| compound | symmetry | functional | Ac2PH2Br–Ac2AsH2Br mixing energy (P-3m1 endmembers as reference) [meV atom⁻¹] |
|---|---|---|---|
| Ac4AsPH4Br2 | No. 12 | TM | 1.385 |